crystal; system; functional; remark; charge state of lowest formation energy over the whole Si band gap [e]
near-interface Si vacancy in HfSiO4/Si(001); on the Si side, 3.1 Å from interface 1 (HfSiO4 on the top (001) face of Si), site with 4 Si nearest neighbors; TASK; "one site in one model; shallow levels aren't counted; includes a wider rearrangement of the stack; the defect moves or rebonds away from this site"; 0.00
Si dangling bond (backed by three O) with As in place of the Si near the interface of SiO2 on Si(110); 4.3 Å from interface 2 on the amorphous SiO2 side; HSE; "one site in one model; shallow levels aren't counted"; 0.00